First-principles data

1. Y2SSe2 (No. 71): r²SCAN electron effective mass 0.45 electron masses
2. CsRbCaFI3 (No. 44): GGA-PBEsol electron effective mass 0.34 electron masses
3. YSc2In2N5 (I4/mmm): HSE electron effective mass 0.37 electron masses
4. HgMgZnS3 (No. 8): r²SCAN+D4 electron effective mass 0.18 electron masses
5. Mg4ZnSSe4 (R3m): SCAN+rVV10 electron effective mass 0.20 electron masses
6. LaSi2TaO8 (I-4m2): HSE (remark: doubtful) electron effective mass 2.23 electron masses
7. BaCaZnBiAs (Cmc21): HISS electron effective mass 0.13 electron masses
8. Ba3O2Te (No. 164): GGA-PBEsol electron effective mass 0.41 electron masses
9. BaPb3Se4 (Cmmm): BEEF-vdW (remark: doubtful) electron effective mass 0.18 electron masses
10. Pb4GeSe3Te2 (No. 160): optB88-vdW electron effective mass 0.15 electron masses
11. LiNaMoS4 (I-4): r²SCAN electron effective mass 1.35 electron masses
12. CaMg3Te4 (Pm-3m): TM electron effective mass 0.22 electron masses
13. KMgBN2 (No. 119): GGA-PBEsol electron effective mass 0.46 electron masses
14. ScGaAl2N4 (No. 111): r²SCAN electron effective mass 0.31 electron masses
15. Nb2FeNiSn2 (No. 122): GGA-PBEsol electron effective mass 0.82 electron masses
16. Cs3AgBr2 (No. 139): r²SCAN electron effective mass 0.45 electron masses